DFT results

* Ba₃SrTa₂O₉ (space group P6₃/m), neutral V_Ba (6-fold site), calculated in a cell of 30 atoms: GGA-PBEsol (remark: doubtful) total spin magnetic moment of the cell 1.998 μ_B
* CsB₂TaO₆ (space group Pmn2₁), Hf_Ta, substitution level 1/4: r2SCAN+D3(BJ) total spin magnetic moment of the cell 1 μ_B, maximum site-projected spin moment 0.757 μ_B
* MgCdTe2 (space group Pmn21), neutral Mg vacancy, 32-atom cell: r2SCAN meta-GGA (remark: doubtful: the moment doesn't fit the electron count, so bands are partly filled on this k-mesh) total spin magnetic moment of the cell 1.897 μ_B, maximum site-projected spin moment 0.258 μ_B
* C40 WSi₂, Fe_W, substitution level 1/9: TASK total spin magnetic moment of the cell 2.029 μ_B, maximum site-projected spin moment 2.355 μ_B
* MgZn4S3Te2 (space group Cm), neutral Cu interstitial, 30-atom cell: GGA-PBEsol (remark: doubtful: the moment doesn't fit the electron count, so bands are partly filled on this k-mesh) total spin magnetic moment of the cell 0.875 μ_B, maximum site-projected spin moment 0.063 μ_B
* Cu3PSe4 (space group I-42m), Mo substituting for P, 1 in 5: r2SCAN+D3(BJ) total spin magnetic moment of the cell 1 μ_B, maximum site-projected spin moment 0.856 μ_B
* SnSi2N4 (space group Cc), O substituting for N (site 2 of 4), 1 in 16: r2SCAN meta-GGA total spin magnetic moment of the cell 0.999 μ_B, maximum site-projected spin moment 0.289 μ_B
* Pd3In (space group Pm-3m), Cr substituting for In, 1 in 8: v2-sregTM (remark: doubtful) total spin magnetic moment of the cell 2.283 μ_B